Within HISS, ordered Mg$_{0.5}$Hg$_{0.5}$S in P3m1, No. 156 is found to have a calculated VBM–CBM gap of 1.92 eV.
Ag1 Cu1 Sr2 in R3m, No. 160 was studied in rSCAN, where its calculated VBM–CBM gap equals 0.00 eV.
Within AK13, Au2 Cs4 P1 Sb1 in Amm2, No. 38 is found to have a calculated VBM–CBM gap of 1.94 eV.
Al1 Ca1 F6 in Fm-3m, No. 225 (+0.75% [111] uniaxial strain) was studied in r²SCAN, where its calculated VBM–CBM gap equals 0.00 eV.